Al2BAs3 [P3m1]; DFT-HSE06; calculated minimum direct band gap: 1.212 eV